Calculated properties

Crystal  System  Method  Remark  Oxygen-17 quadrupolar coupling C_Q [MHz]  η (EFG)
amorphous InGaZnO4 cooled from the melt at 270 K/ps  O atom (bonded to 4 Zn at 1.87 to 1.94 Å), quenched structure 5, no defects  DFT (r2SCAN)  such values missed their lab check; a learned potential made the glass  0.67  0.66